## α-cristobalite SiO2(101) with a single-silanol surface concentration of 4.9 × 10¹⁴ cm⁻², reaction O-SiH(NMe2)2* + H2O → O-Si(NMe2)2(OH)* + H2 (co-reactant's ligand exchange; following O-H* + SiH(NMe2)3 → O-SiH(NMe2)2* + HNMe2; the grafted Si is bonded to one O of the surface), 1.63 nm² supercell
RPBE//r²SCAN+rVV10 results
remark: not checked against measurements
adsorption energy before reaction (negative if bound): -0.37 eV
reaction energy (from the separated reactants to the separated products): -0.92 eV
reaction energy (from the separated reactants to the separated products, at the best site found): -0.93 eV
reaction energy (from the separated reactants to the adsorbed products, before desorption): -0.12 eV

## mono-H-terminated Si(100)-(2×1) (one H bonded to each dimer atom), etch step (*Si)SiCl3 + Cl(g) → *Si• + SiCl4(g) (Cl• breaking the last Si-Si back bond; once the site has reacted with 2 HCl), 1.18 nm² surface cell
HSE06-D3(BJ)//r²SCAN+rVV10 with a ωB97M-V cluster correction results
remark: not checked against measurements; without the halogen atom's spin-orbit coupling
adsorption energy before reaction (negative if bound): -0.16 eV

## (0001)-oriented beta-Si3N4 with surface concentrations of 6.0 NH2/nm2 and 6.0 NH/nm2, reaction N-H* + YCp3 → N-Y(C5H5)2* + CpH (first ligand exchange), 1.50 nm² supercell
RPBE//r²SCAN+rVV10 results
remark: not checked against measurements
adsorption energy before reaction (negative if bound): 0.84 eV
reaction energy (from the separated reactants to the separated products): 1.18 eV
reaction energy (from the separated reactants to the separated products, at the best site found): 1.07 eV
reaction energy (from the separated reactants to the adsorbed products, before desorption): 1.60 eV
desorption energy of the gaseous product: -0.42 eV

## otherwise H-covered Ge(110), reaction Si2Cl6(g) → SiCl3* + SiCl3* (dissociative adsorption) at two bonded surface atoms (bare Ge and bare Ge), 1.36 nm² cell
rev-vdW-DF2//r²SCAN+rVV10 results
remark: not checked against measurements
adsorption energy before reaction (negative if bound): -0.41 eV
reaction energy (from the separated reactants to the product): -1.15 eV

## TiN(111), with a full layer of NH in the places of the next N, reaction N-H* + Sn(NMe2)4 → N-Sn(NMe2)3* + HNMe2 (first ligand exchange), 0.93 nm² surface cell
RPBE//r²SCAN+rVV10 results
remark: not checked against measurements; a structure isn't fully relaxed
adsorption energy before reaction (negative if bound): 0.68 eV

## F-terminated α-Al2O3(0001) (10.2 F/nm²), ligand transfer F* + GaCl3 → Cl* + GaFCl2, which hands Cl to a top Al atom (originally bonded to 2 O and 2 F), 1.37 nm² surface cell
ωB97M-V//r²SCAN+rVV10 results
remark: not checked against measurements; the starting site has a lower form
adsorption energy before reaction (negative if bound): -1.12 eV
reaction energy (from the separated reactants to the separated products): 0.54 eV
reaction energy (from the separated reactants to the adsorbed products, before desorption): -0.91 eV
desorption energy of the gaseous product: 1.45 eV

## hydroxylated bixbyite In2O3(111), with 3.4 bridging OH per nm², reaction O-H* + SnBr4 → O-SnBr3* + HBr (first ligand exchange), 1.78 nm² cell
HSE06-D3(BJ)//r²SCAN+rVV10 results
remark: not checked against measurements
adsorption energy before reaction (negative if bound): -2.06 eV
reaction energy (from the separated reactants to the separated products): -0.29 eV
reaction energy (from the separated reactants to the separated products, at the best site found): -0.64 eV
reaction energy (from the separated reactants to the adsorbed products, before desorption): -0.82 eV
desorption energy of the gaseous product: 0.53 eV

## clean TiO2(110) surface of rutile, reaction ZnEt2 → ZnEt* + Et* (dissociative adsorption), 1.15 nm² surface cell
r²SCAN+rVV10 results
remark: not checked against measurements; sensitive to the slab's thickness
adsorption energy before reaction (negative if bound): -1.03 eV
reaction energy (from the separated reactants to the product): -1.47 eV